First-principles data

compound, symmetry, case, theory, remark, result
Cs2KAc3Te6, "C2/m, #12", -, r²SCAN+D3(BJ)-ATM, doubtful, mean electron mass 0.51 m_e
Al3P2As, C222, at 1.5 GPa, LDA, -, calculated band gap 1.2 eV
NaLiH6PtO6, "P3, #143", -, rVV10, doubtful, hole mass (harmonic mean over directions) 2.995 m_e
BaIr2Ni, "R3m, #160", -, PET-OMat-S (machine-learned potential), -, shear modulus (Hill average) 35.59 GPa; Young's modulus (Hill average) 94.05 GPa; elastic constant C11 241.7 GPa; elastic constant C12 109.1 GPa; elastic constant C13 9.15 GPa; elastic constant C33 129.3 GPa
ZrSSe, "P3m1, #156", "+3% biaxial strain in (0001), no Poisson relaxation", r²SCAN+D3(BJ), -, "energy relative to the unstrained cell 19.61 meV/atom; mean in-plane stress, positive in tension 4.165 GPa"
SrMgSi, "P42/mmc, #131", -, SevenNet-0 (machine-learned potential), -, volume 30 Å³/atom
MgHg2ZnS4, "R3m, #160", -, PBEsol, -, calculated smallest direct gap 0.537 eV
MgGaAlSe2Te2, "P1, #1", -, r2SCAN, -, energy of formation -0.8 eV/atom